Simulation summary

formula & symmetry & case & functional & EA [eV] & experiment \\
\hline
ordered Si$_{0.5}$Ge$_{0.5}$ & P3m1 & (11-20) surface, 8.0 Å film, hydrogen-capped & DFT (PBE) & 3.4 & - \\
MgCdZn$_2$Te$_4$ & Cm & (0 1 0) surface, 8.8 Å film & LAK & 3.1 & - \\
CdHgSe2 & P3m1 & (11-20) surface, 6.6 Å film & r2SCAN+D4 & 4.3 & - \\
wurtzite InAs & P6$_3$mc & (10-10) surface, 15.1 Å film & DFT (PBE) & 4.5 & InAs (zincblende, F-43m): electron affinity 4.9 eV (298 K) \\